formula; system; method; remark; activation barrier (from the adsorbed state) [eV]; transition-state energy (relative to the separated reactants) [eV]; reverse barrier [eV]; overall barrier (largest rise from any state to a later one) [eV]
Cl-terminated Si(100)-(2×1) (one Cl per dimer atom); "etch step (*Si)2SiCl2 + HF(g) → (*Si)SiCl2F + *SiH (HF breaking the Si-Si back bond; once the site has reacted with 1 Cl2), 1.18 nm² supercell"; r2SCAN+rVV10; "this method missed its lab check on barriers; includes the strain of a crowded layer"; 1.15; 0.95; 2.82; 1.15
α-quartz SiO2(0001) with 9.7 × 10¹⁴ F atoms/cm²; "etch step (*O)SiF3 + CF2(g) → SiF3-CF2-*O (CF2 inserting into the Si-O back bond; once the site has reacted with 1 HF), 1.44 nm² supercell"; HSE06-D3(BJ)//r2SCAN+rVV10; r2SCAN+rVV10 missed its lab check on barriers; 1.27; 1.08; 1.63; 1.27